Simulation summary

Compound & Symmetry & System & Functional & Surface formation energy [J/m2] \\
\hline
HfMoP & P-62m & (10-10) surface, 11.9 Å film & PBEsol & 2.54 \\
γ-CuTi(100) surface & - & t$_{film}$ = 9.4 Å & PET-OMat-S (machine-learned potential) & 2.06 \\
AgAs2 & Pnnm & (001) surface, 9.1 Å film & PBE & 0.60 \\
AuGa(100) surface & Pnma, no. 62 & t$_{film}$ = 6.2 Å & PBE & 0.69 \\